First-principles data

FeNi8Cu2 (C2/m, monoclinic) by DFT (PBEsol) → formation energy -0.01 eV per atom
TiV3Mn4 (C2/m, monoclinic) by MS-B86bl (remark: doubtful: it includes the strain energy of another functional's geometry) → formation energy -0.29 eV per atom
Pb3SnSe4 (R-3m, rhombohedral) by PET-OMAD-S (machine-learned potential) → formation energy -0.51 eV per atom
C11H20P2O3 (P1, triclinic) by rVV10 → formation energy -0.29 eV per atom
VSi2C3 (Cmc2_1, orthorhombic), Cmc21 configuration, 44% heteroatomic pairs by SevenNet-l3i5 (machine-learned potential) → formation energy -0.05 eV per atom
Ni2Cu4Al (R3m, rhombohedral) by OFR2 (remark: doubtful: it includes the strain energy of another functional's geometry) → formation energy -0.04 eV per atom
ZrTiTa2V4Ge4 (Pmm2, orthorhombic) by SOGGA (remark: doubtful: it includes the strain energy of another functional's geometry) → formation energy -0.59 eV per atom
Hf2Ti2MoIr3 (I-4m2, tetragonal) by PET-MAD-S 1.6 (machine-learned potential) → formation energy -0.84 eV per atom
GdNi2Ge2 (I4/mmm) by BEEF-vdW (remark: doubtful: it includes the strain energy of another functional's geometry) → formation energy -0.64 eV per atom
CsSrBi (P4/nmm, tetragonal) by DFT (r2SCAN) → formation energy -0.91 eV per atom
MnCo2Tl3 (P4/mmm, tetragonal) by vdW-DF-cx (remark: doubtful: it includes the strain energy of another functional's geometry) → formation energy 0.67 eV per atom
CoFe7 (Fm-3m, cubic) by DFT (PBEsol) (remark: doubtful) → formation energy 0.06 eV per atom
Li2SnGeO4 (Cm, monoclinic) by SevenNet-0 (machine-learned potential) → formation energy -1.77 eV per atom
Ag4PdCu3 (C2/m, monoclinic) by DFT (r2SCAN) → formation energy 0.06 eV per atom
LiAlS2 (I-42d, tetragonal) by DFT (PBEsol) → formation energy -1.29 eV per atom
ordered Sn0.5Si0.125Ge0.375 (Pmm2, orthorhombic) by optB86b-vdW (remark: doubtful: it includes the strain energy of another functional's geometry) → formation energy 0.09 eV per atom
Ba2Pt3AgSn4 (P-4m2, tetragonal) by PET-OMat-S (machine-learned potential) → formation energy -0.69 eV per atom
Co2Rh4Ni5 (P-1, triclinic) by hybrid DFT (HSE06) (remark: doubtful) → formation energy -0.18 eV per atom
C18H10Te2 (P2_1/c, monoclinic) by vdW-DF3-opt2 → formation energy 0.12 eV per atom
BeZnSeTe (R3m) by WC → formation energy -0.54 eV per atom
Mo2FeGaN (P4/mmm, tetragonal) by PET-OMat-S (machine-learned potential) → formation energy -0.21 eV per atom
HfZr2VTe8 (P2/m, monoclinic) by r2SCAN+D3(BJ) → formation energy -0.87 eV per atom
Co2CuPtPd2Si6 (Pm) by MACE-MPA-0 (machine-learned potential) (remark: doubtful: the cells may differ in a second way, such as a distortion that only some of them made, so their differences needn't come from the stated change) → formation energy -0.31 eV per atom
MgFe2B2 (I4/mmm) by DFT (LDA) (remark: not the ground state) → formation energy -0.27 eV per atom
LiBiO3 (R3c, rhombohedral) by MACE-MPA-0 (machine-learned potential) → formation energy -1.36 eV per atom
wurtzite HgTe (P63mc) by RPA@r2SCAN (remark: doubtful: it includes the strain energy of another functional's geometry) → formation energy -0.13 eV per atom; vs experiment: HgTe (F-43m): formation enthalpy = -33.89 kJ/mol
Mg3Cd3Se4Te2 (P3m1, trigonal) by DFT (r2SCAN) → formation energy -0.99 eV per atom
Mo2Ir3Au3 (Pmmn, orthorhombic) by DFT (PBEsol) → formation energy 0.04 eV per atom
MgGeIn2O5 (P3m1, trigonal) by SevenNet-0 (machine-learned potential) (remark: doubtful: it includes the strain energy of another functional's geometry) → formation energy -1.48 eV per atom
ScAuGa (P-6m2, hexagonal) by DFT (r2SCAN) → formation energy -0.80 eV per atom
In3SiN (Cmcm, orthorhombic) by MACE-MPA-0 (machine-learned potential) → formation energy 0.39 eV per atom
ordered LaAl0.75In0.25 (C2/m, monoclinic) by PET-OMAD-S (machine-learned potential) → formation energy -0.46 eV per atom